Calculations on the 119Sn Mössbauer spectrum of Au₁₀SnSr (space group Pmmm) with r2SCAN yield an isomer shift against CaSnO3 or SnO2 (Sn) of 3.26 mm/s, a quadrupole splitting (Sn) of -0.79 mm/s, a field gradient Vzz (Sn) of 9.15 ×10²¹ V/m² and a field gradient's asymmetry (Sn) of 0.49.

With r2SCAN, we obtain for the 119Sn Mössbauer spectrum of Ba₂Rh₅Sn₄ (space group Fmmm) an isomer shift against CaSnO3 or SnO2 (Sn) of 1.80 mm/s, a quadrupole splitting (Sn) of 1.42 mm/s, a field gradient Vzz (Sn) of -16.4 ×10²¹ V/m² and a field gradient's asymmetry (Sn) of 0.52.

With r2SCAN, we obtain for the 119Sn Mössbauer spectrum of FS₂SnSr (space group P4/nmm) an isomer shift against CaSnO3 or SnO2 (Sn) of 2.51 mm/s, a quadrupole splitting (Sn) of 1.60 mm/s, a field gradient Vzz (Sn) of -19.3 ×10²¹ V/m² and a field gradient's asymmetry (Sn) of 0.00.

Calculations on the 119Sn Mössbauer spectrum of AuSnSrZn₂ (space group I4mm) with r2SCAN yield an isomer shift against CaSnO3 or SnO2 (Sn) of 1.94 mm/s, a quadrupole splitting (Sn) of -0.85 mm/s, a field gradient Vzz (Sn) of 10.3 ×10²¹ V/m² and a field gradient's asymmetry (Sn) of 0.00.

With r2SCAN, we obtain for the 119Sn Mössbauer spectrum of Cs₂Cu₃F₁₂Sn (space group P2₁/c) an isomer shift against CaSnO3 or SnO2 (Sn) of -0.22 mm/s, a quadrupole splitting (Sn) of -0.19 mm/s, a field gradient Vzz (Sn) of 2.23 ×10²¹ V/m² and a field gradient's asymmetry (Sn) of 0.25.

With r²SCAN+rVV10, we obtain for the 119Sn Mössbauer spectrum of Cl₂HgSn (space group R-3m) an isomer shift against CaSnO3 or SnO2 (Sn) of 4.41 mm/s, a quadrupole splitting (Sn) of -0.26 mm/s, a field gradient Vzz (Sn) of 3.09 ×10²¹ V/m² and a field gradient's asymmetry (Sn) of 0.00.

Calculations on the 119Sn Mössbauer spectrum of PtSbSn (space group P2₁/c) with r2SCAN yield an isomer shift against CaSnO3 or SnO2 (Sn) of 2.08 mm/s, a quadrupole splitting (Sn) of 1.12 mm/s, a field gradient Vzz (Sn) of -13.5 ×10²¹ V/m² and a field gradient's asymmetry (Sn) of 0.12.

With r2SCAN, we obtain for the 119Sn Mössbauer spectrum of AgIn₁₂Sn₆ (space group R-3) an isomer shift against CaSnO3 or SnO2 (Sn) of 2.84 mm/s, a quadrupole splitting (Sn) of -0.23 mm/s, a field gradient Vzz (Sn) of 2.73 ×10²¹ V/m² and a field gradient's asymmetry (Sn) of 0.45.

With r2SCAN, we obtain for the 119Sn Mössbauer spectrum of Li2Mn3SnO8 (space group Cmc21) an isomer shift against CaSnO3 or SnO2 (Sn) of 0.22 mm/s, a quadrupole splitting (Sn) of -0.67 mm/s, a field gradient Vzz (Sn) of 7.97 ×10²¹ V/m² and a field gradient's asymmetry (Sn) of 0.31.

With r2SCAN, we obtain for the 119Sn Mössbauer spectrum of AuSn (space group Fm-3m) an isomer shift against CaSnO3 or SnO2 (Sn) of 2.40 mm/s and a quadrupole splitting (Sn) of 0.00 mm/s.

With r2SCAN, we obtain for the 119Sn Mössbauer spectrum of NiSb₄SnZr₁₀ (space group I422) an isomer shift against CaSnO3 or SnO2 (Sn) of 1.64 mm/s, a quadrupole splitting (Sn) of -0.82 mm/s, a field gradient Vzz (Sn) of 9.86 ×10²¹ V/m² and a field gradient's asymmetry (Sn) of 0.00.

With r2SCAN, we obtain for the 119Sn Mössbauer spectrum of SrCaSn (space group Pnma) an isomer shift against CaSnO3 or SnO2 (Sn) of 1.79 mm/s, a quadrupole splitting (Sn) of 0.20 mm/s, a field gradient Vzz (Sn) of -2.16 ×10²¹ V/m² and a field gradient's asymmetry (Sn) of 0.97.

With r2SCAN, we obtain for the 119Sn Mössbauer spectrum of ZnSnTeO6 (space group P-31c) an isomer shift against CaSnO3 or SnO2 (Sn) of 0.02 mm/s, a quadrupole splitting (Sn) of 0.00 mm/s, a field gradient Vzz (Sn) of 0.02 ×10²¹ V/m² and a field gradient's asymmetry (Sn) of 0.00.

With r2SCAN, we obtain for the 119Sn Mössbauer spectrum of Ag₃Ca₂Ga₄Sn (space group P-4m2) an isomer shift against CaSnO3 or SnO2 (Sn) of 1.88 mm/s, a quadrupole splitting (Sn) of 0.44 mm/s, a field gradient Vzz (Sn) of -5.30 ×10²¹ V/m² and a field gradient's asymmetry (Sn) of 0.00.

Calculations on the 119Sn Mössbauer spectrum of F₄FeSn (space group P2₁/c) with r2SCAN yield an isomer shift against CaSnO3 or SnO2 (Sn) of 4.63 mm/s, a quadrupole splitting (Sn) of -0.47 mm/s, a field gradient Vzz (Sn) of 5.24 ×10²¹ V/m² and a field gradient's asymmetry (Sn) of 0.74.

Calculations on the 119Sn Mössbauer spectrum of ordered LaAuSn₀.₅Si₀.₅ (space group P3m1) with r2SCAN yield an isomer shift against CaSnO3 or SnO2 (Sn) of 1.71 mm/s, a quadrupole splitting (Sn) of 0.22 mm/s, a field gradient Vzz (Sn) of -2.62 ×10²¹ V/m² and a field gradient's asymmetry (Sn) of 0.00.

Calculations on the 119Sn Mössbauer spectrum of HfSn₂ (space group P6₂22) with r2SCAN yield an isomer shift against CaSnO3 or SnO2 (Sn) of 1.99 mm/s, a quadrupole splitting (Sn) of 1.10 mm/s, a field gradient Vzz (Sn) of -12.4 ×10²¹ V/m² and a field gradient's asymmetry (Sn) of 0.64.

Calculations on the 119Sn Mössbauer spectrum of LaMg2Pd2Sn2 (space group R-3m) with r2SCAN yield an isomer shift against CaSnO3 or SnO2 (Sn) of 1.79 mm/s, a quadrupole splitting (Sn) of -0.13 mm/s, a field gradient Vzz (Sn) of 1.55 ×10²¹ V/m² and a field gradient's asymmetry (Sn) of 0.00.

With r²SCAN+rVV10, we obtain for the 119Sn Mössbauer spectrum of Janus SSeSn an isomer shift against CaSnO3 or SnO2 (Sn) of 1.23 mm/s, a quadrupole splitting (Sn) of -0.06 mm/s, a field gradient Vzz (Sn) of 0.71 ×10²¹ V/m² and a field gradient's asymmetry (Sn) of 0.00.

With r²SCAN+rVV10, we obtain for the 119Sn Mössbauer spectrum of AsBa₂PSn (space group P2₁/m) an isomer shift against CaSnO3 or SnO2 (Sn) of 2.30 mm/s, a quadrupole splitting (Sn) of 1.26 mm/s, a field gradient Vzz (Sn) of -14.8 ×10²¹ V/m² and a field gradient's asymmetry (Sn) of 0.40.

Calculations on the 119Sn Mössbauer spectrum of KAu4Sn2 (space group I-4c2) with r2SCAN yield an isomer shift against CaSnO3 or SnO2 (Sn) of 2.03 mm/s, a quadrupole splitting (Sn) of 1.33 mm/s, a field gradient Vzz (Sn) of -16.0 ×10²¹ V/m² and a field gradient's asymmetry (Sn) of 0.19.

Calculations on the 119Sn Mössbauer spectrum of Br₆Rb₂SnTl₂ (space group C2/m) with r²SCAN+rVV10 yield an isomer shift against CaSnO3 or SnO2 (Sn) of 4.21 mm/s, a quadrupole splitting (Sn) of -0.03 mm/s, a field gradient Vzz (Sn) of 0.40 ×10²¹ V/m² and a field gradient's asymmetry (Sn) of 0.07.

With r2SCAN, we obtain for the 119Sn Mössbauer spectrum of Sr2Zn4In3Sn (space group P-4m2) an isomer shift against CaSnO3 or SnO2 (Sn) of 2.13 mm/s, a quadrupole splitting (Sn) of 1.04 mm/s, a field gradient Vzz (Sn) of -12.6 ×10²¹ V/m² and a field gradient's asymmetry (Sn) of 0.00.

Calculations on the 119Sn Mössbauer spectrum of Rb2SrSn2Te4 (space group C2/m) with r²SCAN+rVV10 yield an isomer shift against CaSnO3 or SnO2 (Sn) of 2.89 mm/s, a quadrupole splitting (Sn) of 0.72 mm/s, a field gradient Vzz (Sn) of -8.57 ×10²¹ V/m² and a field gradient's asymmetry (Sn) of 0.26.

Calculations on the 119Sn Mössbauer spectrum of BiSn₂Te₃ (space group Immm) with r²SCAN+rVV10 yield an isomer shift against CaSnO3 or SnO2 (Sn) of 3.40 mm/s, a quadrupole splitting (Sn) of -0.22 mm/s, a field gradient Vzz (Sn) of 2.60 ×10²¹ V/m² and a field gradient's asymmetry (Sn) of 0.04.

Calculations on the 119Sn Mössbauer spectrum of In₃Na₃S₈Sn (space group R-3m) with r2SCAN yield an isomer shift against CaSnO3 or SnO2 (Sn) of 1.06 mm/s, a quadrupole splitting (Sn) of -0.09 mm/s, a field gradient Vzz (Sn) of 1.11 ×10²¹ V/m² and a field gradient's asymmetry (Sn) of 0.00.

Calculations on the 119Sn Mössbauer spectrum of Co₄Ge₂Sn₄Y (space group I-42m) with r2SCAN yield an isomer shift against CaSnO3 or SnO2 (Sn) of 1.92 mm/s, a quadrupole splitting (Sn) of 1.97 mm/s, a field gradient Vzz (Sn) of -23.3 ×10²¹ V/m² and a field gradient's asymmetry (Sn) of 0.36.

Calculations on the 119Sn Mössbauer spectrum of Bi₂GaSn (space group P4/mmm) with r²SCAN+rVV10 yield an isomer shift against CaSnO3 or SnO2 (Sn) of 3.07 mm/s, a quadrupole splitting (Sn) of -0.07 mm/s, a field gradient Vzz (Sn) of 0.84 ×10²¹ V/m² and a field gradient's asymmetry (Sn) of 0.00.

With r2SCAN, we obtain for the 119Sn Mössbauer spectrum of Pd2SnGe (space group Pmc21) an isomer shift against CaSnO3 or SnO2 (Sn) of 1.90 mm/s, a quadrupole splitting (Sn) of 0.73 mm/s, a field gradient Vzz (Sn) of -8.61 ×10²¹ V/m² and a field gradient's asymmetry (Sn) of 0.34.

Calculations on the 119Sn Mössbauer spectrum of La2SnSi (space group Amm2) with r2SCAN yield an isomer shift against CaSnO3 or SnO2 (Sn) of 1.97 mm/s, a quadrupole splitting (Sn) of 1.38 mm/s, a field gradient Vzz (Sn) of -16.1 ×10²¹ V/m² and a field gradient's asymmetry (Sn) of 0.46.

Calculations on the 119Sn Mössbauer spectrum of vacancy-ordered double perovskite Br₆K₂Sn (space group Fm-3m) with r²SCAN+rVV10 yield an isomer shift against CaSnO3 or SnO2 (Sn) of 1.02 mm/s and a quadrupole splitting (Sn) of 0.00 mm/s.

With r2SCAN, we obtain for the 119Sn Mössbauer spectrum of AgBa₃Sn (space group P2₁/m) an isomer shift against CaSnO3 or SnO2 (Sn) of 1.93 mm/s, a quadrupole splitting (Sn) of 0.50 mm/s, a field gradient Vzz (Sn) of -5.86 ×10²¹ V/m² and a field gradient's asymmetry (Sn) of 0.47.